Simulation summary

With HISS+SOC, we obtain for In$_{3}$NaP$_{2}$Te$_{2}$ (No. 115) a mean electron effective mass of 0.14 m_e.